DFT results

Within PBE, Mg5In (space group P-62m) (+1.5% uniaxial strain along [0001], other dimensions held) (remark: doubtful) is found to have a density of states within about 0.2 eV of the Fermi level of 0.466 states/eV per atom.